Formula	System	Theory	Remark	Static ε_r	measured
WZ indium(III) phosphide	+2% uniaxial strain along [0001]	r2SCAN+D4	doubtful	12.3	unstrained InP (cubic, F-43m): static permittivity = 12.5 (298 K)